DFT results

amorphous InGaZnO4 of low density (5.53 g/cm³), O atom (bonded to 4 In at 2.05 to 2.25 Å), defect-free, quenched sample 5
functional: DFT (r2SCAN)
remark: such values missed their lab check; a learned potential made the glass
oxygen-17 quadrupolar coupling C_Q: -1.54 MHz
η (EFG): 0.83